Simulation summary

Task: estimate the DFT-PBEsol result for inverse spinel Al₂NiO₄ (No. 91).
Answer: maximum on-site magnetic moment 1.52 μB, magnetic polarization J 0.00 T and FM stabilisation energy against the most favourable competing order -14 meV per magnetic atom

Q: What does DFT (r2SCAN) give for Cr₃Sn₅Y₂ (No. 38) (remark: the magnetic order is undecided)?
A: The maximum on-site magnetic moment is 3.08 μB, the magnetic polarization J is 0.19 T and the absolute spin polarisation at the Fermi level is 26 %.

Task: estimate the DFT (r2SCAN) result for Nd₂PbPd (No. 139) (remark: 4f moments left out; the magnetic order is undecided).
Answer: maximum on-site magnetic moment 0.15 μB, magnetic polarization J 0.03 T and absolute spin polarisation at the Fermi level 24 %

Task: estimate the r2SCAN+rVV10 result for CrTe₄V (No. 14).
Answer: maximum on-site magnetic moment 2.94 μB, magnetic polarization J 0.38 T, absolute spin polarisation at the Fermi level 99 % and FM stabilisation energy against the most favourable competing order 14 meV per magnetic atom

Q: What does DFT (r2SCAN) give for W3Co2Al (P2/c) (remark: the magnetic order is undecided)?
A: The maximum on-site magnetic moment is 2.10 μB, the magnetic polarization J is 0.32 T, the absolute spin polarisation at the Fermi level is 23 % and the FM stabilisation energy against the most favourable competing order is 0.0 meV per magnetic atom.

Task: estimate the DFT (r2SCAN) result for Fe₃Ga₅O₁₂ (No. 187).
Answer: maximum on-site magnetic moment 3.53 μB, magnetic polarization J 0.00 T and FM stabilisation energy against the most favourable competing order -413 meV per magnetic atom

Q: What does r2SCAN+rVV10 give for Ni₃Te₅Ti (No. 186) (remark: the magnetic order is undecided)?
A: The maximum on-site magnetic moment is 0.59 μB, the magnetic polarization J is 0.00 T, the absolute spin polarisation at the Fermi level is 0.00 % and the FM stabilisation energy against the most favourable competing order is -1 meV per magnetic atom.

Q: What does hybrid DFT (HSE06) give for Ag4RuO5 (P-1) (remark: the magnetic order is undecided)?
A: The maximum on-site magnetic moment is 1.43 μB and the magnetic polarization J is 0.00 T.

Task: estimate the r2SCAN+rVV10 result for MgNi2Bi (P-4) (remark: the magnetic order is undecided).
Answer: maximum on-site magnetic moment 0.71 μB, magnetic polarization J 0.01 T, absolute spin polarisation at the Fermi level 3 % and FM stabilisation energy against the most favourable competing order 0.0 meV per magnetic atom

Task: estimate the r2SCAN+U+rVV10 result for MnNbO₆P₂ (No. 1) (remark: the magnetic order is undecided).
Answer: maximum on-site magnetic moment 4.23 μB, magnetic polarization J 0.13 T, absolute spin polarisation at the Fermi level 10 % and FM stabilisation energy against the most favourable competing order -7 meV per magnetic atom

Q: What does DFT (r2SCAN) give for CoPd₃Se₄ (No. 84)?
A: The maximum on-site magnetic moment is 1.21 μB, the magnetic polarization J is 0.00 T and the FM stabilisation energy against the most favourable competing order is -34 meV per magnetic atom.

Task: estimate the DFT (r2SCAN) result for HfCoRhSn (F-43m).
Answer: maximum on-site magnetic moment 1.65 μB, magnetic polarization J 0.36 T, absolute spin polarisation at the Fermi level 100 % and FM stabilisation energy against the most favourable competing order 21 meV per magnetic atom

Task: estimate the r2SCAN+U result for CdCuO₂ (No. 123).
Answer: maximum on-site magnetic moment 0.58 μB, magnetic polarization J 0.00 T and FM stabilisation energy against the most favourable competing order -176 meV per magnetic atom

Task: estimate the r2SCAN+rVV10 result for InVTe3 (C2/m).
Answer: maximum on-site magnetic moment 2.28 μB, magnetic polarization J 0.00 T, absolute spin polarisation at the Fermi level 0.00 % and FM stabilisation energy against the most favourable competing order -10 meV per magnetic atom

Q: What does DFT (r2SCAN) give for BaNi₃Se₄ (No. 7)?
A: The maximum on-site magnetic moment is 1.12 μB, the magnetic polarization J is 0.00 T and the absolute spin polarisation at the Fermi level is 0.00 %.

Q: What does r2SCAN+rVV10 give for Ni₂Sb₂Se₅ (No. 139) (remark: the magnetic order is undecided)?
A: The maximum on-site magnetic moment is 0.71 μB, the magnetic polarization J is 0.00 T, the absolute spin polarisation at the Fermi level is 0.00 % and the FM stabilisation energy against the most favourable competing order is 0.0 meV per magnetic atom.